DFT results

[r2SCAN+U+rVV10] FeAlO2Cl2 (Pmm2): theoretical min. direct gap = 2.15 eV
[r2SCAN] LaIrPtSi2 (P4/nmm): 11 component of the elastic stiffness tensor in Voigt notation = 289 GPa, 12 component of the elastic stiffness tensor in Voigt notation = 108 GPa, 13 component of the elastic stiffness tensor in Voigt notation = 115 GPa, 33 component of the elastic stiffness tensor in Voigt notation = 242 GPa, 44 component of the elastic stiffness tensor in Voigt notation = 95.7 GPa, 66 component of the elastic stiffness tensor in Voigt notation = 87.5 GPa